r2SCAN+rVV10 predicts that the K-Mg-Cd-Sn compound K4MgCdSn2 (P-6m2, #187) (remark: doubtful: it includes the strain energy of another functional's geometry) has a formation energy of -0.24 eV/atom.
PBEsol+D3 gives Ag4TeSeS6 (P1) (remark: doubtful: it includes the strain energy of another functional's geometry) a formation energy of -0.03 eV/atom.
SCAN+rVV10 predicts that the Co-Pt-Au-Cu compound Co2Pt4AuCu (P4mm, #99) (remark: doubtful: it includes the strain energy of another functional's geometry) has a formation energy of -0.15 eV/atom.
HSE gives the Nb-Cu compound NbCu2 (P6_3/mmc, #194) (remark: doubtful: it includes the strain energy of another functional's geometry) a formation energy of 0.19 eV/atom.
MS2 gives cesium barium cadmium sulfide (Cs2BaCd2S4) (C2/m, #12) (remark: doubtful: it includes the strain energy of another functional's geometry) a formation energy of -1.28 eV/atom.
SG4 predicts that Zn3Cd3SeSTe4 (Cm, #8) (remark: doubtful: it includes the strain energy of another functional's geometry) has a formation energy of -0.39 eV/atom.
AM05 predicts that LaScPd10Ge4 (C2/m) (remark: doubtful: it includes the strain energy of another functional's geometry) has a formation energy of -0.64 eV/atom.
MACE-MPA-0 (machine-learned potential) gives the Ta-W-Mo compound Ta2W2Mo (R-3m, #166) a formation energy of -0.09 eV/atom.
r²SCAN gives the Sc-Pd-Ga compound ScPd7Ga2 (I4/mmm, #139) a formation energy of -0.70 eV/atom.
SevenNet-l3i5 (machine-learned potential) gives barium magnesium germanide (Ba2Mg6Ge3) (P-62m, #189) a formation energy of -0.34 eV/atom.
SevenNet-l3i5 (machine-learned potential) predicts that Ta4NbGe3 (I4/mcm) has a formation energy of -0.37 eV/atom.
r²SCAN gives Sn2Si5C6Ge (Cm, #8) a formation energy of 0.21 eV/atom.